When rhombohedral InSe(0001)/InP(111)B is calculated with r2SCAN+rVV10, the work of separation is 0.35 J/m², the shortest distance across is 2.68 Å and the interface dipole is -0.27 eV.

When Fd-3m Si(110) on F-43m GaAs(110) is calculated with r2SCAN+rVV10 with HSE06 band edges, the valence offset (film less substrate) is -0.33 eV and the conduction offset (film less substrate) is -0.52 eV. Experimentally, the interface of Si with GaAs has a valence band offset of 0.05 eV (in size, GaAs layer deposited on Si, strain state unknown) and a conduction band offset of 0.19 eV (GaAs's edge is the higher, (110) face, amorphous Si on GaAs(110), photoemission).

We ran r2SCAN+rVV10 on W(110) on InTaO4(−111) (wolframite structure) (remark: this method failed a lab check: a work of adhesion's change between two substrates) and found that its work of separation is 2.01 J/m², its work of adhesion (at most twice the metal's surface energy) is 2.01 J/m² and its contact angle is 119 degrees.

When the interface of InP0.375As0.625 with Hg0.0625Cd0.9375S0.3125Se0.6875, strained to InAs (110) is calculated with HSE06 with spin–orbit coupling (remark: this method failed a lab check: barrier for electrons), the electron barrier from the first layer into the second is 0.120 eV.

When Os(0001) bonded to Si3N4(0001) (α-silicon nitride type) is calculated with r2SCAN+rVV10 (remark: this method failed its lab check), the work of separation is 2.00 J/m², the work of adhesion (at most twice the metal's surface energy) is 2.00 J/m² and the contact angle is 117 degrees.

When substitutional Te on the As site at the NiAl(001)/GaAs(001) interface (1.56 × 10¹⁴ atoms per square centimeter) is calculated with HSE06 hybrid DFT (remark: the reference site may not be converged; a lone dopant may differ; an idealized interface; the same calculation in r2SCAN failed its lab check on Si and Ge), the segregation energy (from the interior of GaAs) is -1.25 eV.

We ran r2SCAN+rVV10 with HSE06 band edges on cubic PbTiO3(110) with a SiC2N4(110) overlayer and found that its valence offset (film less substrate) is -0.43 eV and its conduction offset (film less substrate) is 2.42 eV.

When Fm-3m Co2FeSi(100) on Pa-3 FeS2(100) is calculated with r2SCAN+rVV10, the shortest distance across is 2.20 Å and the interface dipole is -0.37 eV.

When a tetragonal MoO2(100) contact to CaGa2As2(10-14) is calculated with r2SCAN+rVV10 with HSE06 band edges (remark: this method failed a lab check: a barrier's change between two metals on one substrate), the electron barrier is 1.10 eV and the hole barrier is -0.70 eV.

When the interface of Ga0.625Al0.375N with Al0.8125In0.1875N, strained to GaN (0001) is calculated with HSE06 with spin–orbit coupling, the electron barrier from the first layer into the second is -0.105 eV and the theoretical first layer's gap is 3.881 eV.

When monoclinic Al2O3(100) with an InGaSb2(100) [zincblende (110)] overlayer is calculated with r2SCAN+rVV10 with HSE06 band edges, the valence offset (film less substrate) is 3.63 eV and the conduction offset (film less substrate) is -2.89 eV.

We ran HSE06 hybrid DFT on Te in place of N at the interface of Pt(311) on GaN(10-10) (2.02×10¹⁴ per cm²) (remark: a lone dopant may differ; an idealized interface; the same calculation in r2SCAN failed its lab check on Si and Ge) and found that its shift of the electron barrier (doped less clean) is -0.34 eV.